Calculated properties

When [Si(C₂O₄)(OH)₃]⁻ in aqueous solution (trigonal bipyramidal, singlet, ligand bound by 2 carboxyl O; ligand, in any protonation state: oxalate) is calculated with B3LYP-D4/C-PCM with 12 explicit outer waters, the average distance from silicon to the coordinated carboxyl oxygen is 1.822 angstrom, the average Si–O(hydroxide) bond length is 1.675 angstrom, the total number of HBs donated to the outer solvating waters is 3 and the nHB accepted from outer-shell waters is 6.